With r2SCAN+rVV10, we obtain for the Sb_Te defect (site 5 of 5) in Ge2 S1 Sn4 Te5 (#156) (substituted fraction x = 1/20) a substitution energy of 0.45 eV.

Calculations on the (001) face of intermetallic Ta11Ru (#71) (film 20.6 angstroms in thickness) with r2SCAN+SOC yield an electronic DOS in a window of about ±0.2 eV centered on the Fermi energy of 1.018 states/eV per atom.

Calculations on Cl1 F1 H1 Na3 (#12) with HSE06 yield an average distance from F to its 6 nearest neighbors of 2.490 Å and an average distance from Cl to its 6 nearest neighbors of 2.691 Å.

Calculations on Si substituting for In (site 1 of 7) in In7N3P3As (Cm) (14.3% Si) with r²SCAN yield a length of lattice vector a of 12.62 Å, a unit cell dimension b of 3.903 Å, a lattice parameter c of 11.62 Å, a mean dopant–nearest-neighbour distance of 1.744 Å and a per-atom volume change ΔV/V0 of -3.772 %.

Calculations on the (010) face of FeF2 (ferrous fluoride) (#60) (film 11.5 angstroms in thickness) with HSE06 (remark: not the ground state) yield a highest spin magnetic moment among all atomic sites of 3.633 μB.

Calculations on the neutral V_S defect (site 5 of 5) in a sheet of Pt3 S5 Te1 (27-atom cell, μi = μi(pure element)) with SG4 (remark: doubtful: it includes the strain energy of another functional's geometry) yield a defect formation enthalpy ΔHf of 2.29 eV.

Calculations on a neutral Te vacancy in TiTe (P4/nmm) (32-atom cell) with r2SCAN+D3(BJ) yield an electronic DOS in a window of about ±0.4 eV centered on the Fermi energy of 0.713 states/eV per atom.

With TASK, we obtain for the Cr_Sc defect in 2H-ScCuO2 (doped with 12.5% chromium) a total magnetic moment per cell of 2.999 μB and a highest spin magnetic moment among all atomic sites of 3.116 μB.